A neutral Sn atom on Ge's site in clean Ge(111)-2×2 with adatoms (1.66 nm² cell) was studied in r2SCAN+rVV10, where its mean length of the Sn atom's bonds to the host (in an adatom's place) equals 2.81 Å, its mean length of the Sn atom's bonds to the host (in the top atomic layer (a site that bears an adatom)) equals 2.69 Å, its mean Sn–host bond length, layer 1, threefold site equals 2.67 Å, its ⟨d(Sn–host)⟩ for Sn in atomic layer 2 equals 2.65 Å, its average bond distance ⟨r⟩ to the surrounding host atoms for Sn in the third atomic plane equals 2.62 Å and its mean distance from tin in the sixth atomic layer to its bonded host neighbours equals 2.59 Å.